Formula, Space group, Theory, Mean atomic volume [Å3/atom]
monoclinic V₃Sn₅Ge, C2, PET-OMat-S (machine-learned potential), 19.0
orthorhombic MoW₃O₈F₈, Imm2, rev-vdW-DF2, 13.0
monoclinic CaMnIrO₄, P2/m, r2SCAN, 12.3
rhombohedral Cd₂Zn₂S₃Te, R3m, PBEsol, 23.9
LaRh2B2N, I4/mmm, r2SCAN+rVV10, 12.5
monoclinic MgCd₄S₃Se₂, Cm, HSE06, 26.3
rhombohedral Pb₂Sn₂SeTe₃, R3̄m, PET-OMat-S (machine-learned potential), 32.8
monoclinic Ni₃In₄, C2/m, r2SCAN, 17.9